According to DFT (r2SCAN), a neutral Al antisite on the Sc site (Al(Sc)) (site 1 of 2) in AlIn3Sc2N6 [Cm, no. 8] (simulation box of 24 atoms) has a mean outward relaxation of the nearest neighbours around the defect of -0.089 Å and a maximum displacement of a host atom from its unrelaxed position of 0.170 Å.

At the DFT (r2SCAN) level, a neutral Al antisite on the As site (Al(As)) (site 2 of 4) in Al7P3As4 [R3m, no. 160] (simulation box of 56 atoms) shows a mean outward relaxation of the nearest neighbours around the defect of 0.118 Å and a maximum displacement of a host atom from its unrelaxed position of 0.170 Å.

According to DFT (r2SCAN), a neutral Sc vacancy in ScAu4 [C2/m] (30-atom cell) has a mean outward relaxation of the nearest neighbours around the defect of -0.033 Å and a maximum displacement of a host atom from its unrelaxed position of 0.059 Å.

According to DFT (r2SCAN), a neutral Ta vacancy in Ta2V3Ni [R-3m] (24-atom cell) has a mean outward relaxation of the nearest neighbours around the defect of 0.002 Å and a maximum displacement of a host atom from its unrelaxed position of 0.067 Å.

According to DFT (r2SCAN), the neutral Cu vacancy (V(Cu)) in CuNiNb6 [I4/mmm, no. 139] (simulation box of 32 atoms) has a mean outward relaxation of the nearest neighbours around the defect of -0.024 Å and a maximum displacement of a host atom from its unrelaxed position of 0.052 Å.

At the DFT (r2SCAN) level, a neutral Fe vacancy in Na3FeF6 [P21/c] (40-atom cell) shows a mean outward relaxation of the nearest neighbours around the defect of 0.259 Å and a maximum displacement of a host atom from its unrelaxed position of 1.166 Å.

At the DFT (r2SCAN) level, a neutral P vacancy in BaPdP [P-6m2] (24-atom cell) shows a mean outward relaxation of the nearest neighbours around the defect of 0.316 Å and a maximum displacement of a host atom from its unrelaxed position of 0.316 Å.

At the DFT (r2SCAN) level, a neutral Te vacancy (site 1 of 3) in MgSn4Te5 [C2/m] (30-atom cell) shows a mean outward relaxation of the nearest neighbours around the defect of -0.187 Å and a maximum displacement of a host atom from its unrelaxed position of 0.537 Å.

At the DFT (r2SCAN) level, the neutral S vacancy (V(S)) in Li5PS [P4/mmm, no. 123] (simulation box of 56 atoms) shows a mean outward relaxation of the nearest neighbours around the defect of -0.002 Å and a maximum displacement of a host atom from its unrelaxed position of 0.063 Å.

At the DFT (r2SCAN) level, a neutral O vacancy (site 7 of 8) in CdZnO2 [Cm] (32-atom cell) shows a mean outward relaxation of the nearest neighbours around the defect of -0.168 Å and a maximum displacement of a host atom from its unrelaxed position of 0.315 Å.

At the DFT (r2SCAN) level, the neutral Ge vacancy (V(Ge)) (next to 4 Sn) in Sn2SiGe3 [I-4m2, no. 119] (simulation box of 30 atoms) shows a mean outward relaxation of the nearest neighbours around the defect of -0.399 Å and a maximum displacement of a host atom from its unrelaxed position of 0.476 Å.

At the DFT (r2SCAN) level, a neutral La-on-Au antisite in LaYAuZn [F-43m] (32-atom cell) shows a mean outward relaxation of the nearest neighbours around the defect of 0.120 Å and a maximum displacement of a host atom from its unrelaxed position of 0.312 Å.

At the DFT (r2SCAN) level, the neutral Si vacancy (V(Si)) (site 4 of 5) in Ge4Si5C3 [P3m1, no. 156] (simulation box of 48 atoms) (remark: doubtful: a label or description may not fit the structure that was computed) shows a mean outward relaxation of the nearest neighbours around the defect of -0.586 Å.

According to hybrid DFT (HSE06), a neutral O vacancy (site 1 of 5) in SiO2 [Cmc21] (24-atom cell) has a mean outward relaxation of the nearest neighbours around the defect of -0.309 Å and a maximum displacement of a host atom from its unrelaxed position of 0.777 Å.

According to DFT (PBEsol), the neutral Zn vacancy (V(Zn)) (site 2 of 2) in Zn2Cd3BeTe6 [P1, no. 1] (simulation box of 24 atoms) has a mean outward relaxation of the nearest neighbours around the defect of -0.203 Å and a maximum displacement of a host atom from its unrelaxed position of 0.280 Å.

According to DFT (PBEsol), a neutral Sb vacancy (site 2 of 6) in InGa7As2Sb6 [P1] (32-atom cell) has a mean outward relaxation of the nearest neighbours around the defect of -0.575 Å and a maximum displacement of a host atom from its unrelaxed position of 1.057 Å.

At the DFT (r2SCAN) level, a neutral Nb vacancy (next to 3 Nb and 5 Ru) in Nb2Ru [P-3m1] (54-atom cell) shows a mean outward relaxation of the nearest neighbours around the defect of -0.001 Å and a maximum displacement of a host atom from its unrelaxed position of 0.072 Å.

At the DFT (r2SCAN) level, a neutral La vacancy in La2AgSi3 [P-6m2] (24-atom cell) shows a mean outward relaxation of the nearest neighbours around the defect of 0.002 Å and a maximum displacement of a host atom from its unrelaxed position of 0.088 Å.

According to DFT (r2SCAN), the neutral Au vacancy (V(Au)) in AuLaSTe [Pbcm, no. 57] (simulation box of 32 atoms) has a mean outward relaxation of the nearest neighbours around the defect of -0.136 Å and a maximum displacement of a host atom from its unrelaxed position of 0.252 Å.

According to DFT (r2SCAN), the neutral Pd vacancy (V(Pd)) in RhPdCaGe2 [I-4m2, no. 119] (simulation box of 25 atoms) has a mean outward relaxation of the nearest neighbours around the defect of -0.335 Å and a maximum displacement of a host atom from its unrelaxed position of 0.338 Å.

At the DFT (r2SCAN) level, the neutral Ca vacancy (V(Ca)) in ZnCaO2 [Pnma, no. 62] (simulation box of 32 atoms) shows a mean outward relaxation of the nearest neighbours around the defect of 0.153 Å and a maximum displacement of a host atom from its unrelaxed position of 0.328 Å.

According to DFT (r2SCAN), the neutral Sn vacancy (V(Sn)) (6-fold site) in Sn2Ru3S2 [R-3m, no. 166] (simulation box of 28 atoms) has a mean outward relaxation of the nearest neighbours around the defect of 0.152 Å and a maximum displacement of a host atom from its unrelaxed position of 0.184 Å.

According to DFT (r2SCAN), the neutral O vacancy (V(O)) in aluminum monoxycarbide [P-4m2, no. 115] (simulation box of 32 atoms) has a mean outward relaxation of the nearest neighbours around the defect of -0.018 Å and a maximum displacement of a host atom from its unrelaxed position of 0.049 Å.

According to hybrid DFT (HSE06), the neutral O vacancy (V(O)) (site 1 of 4) in TiSc2SrO6 [Pmn21, no. 31] (simulation box of 40 atoms) has a mean outward relaxation of the nearest neighbours around the defect of 0.034 Å and a maximum displacement of a host atom from its unrelaxed position of 0.161 Å.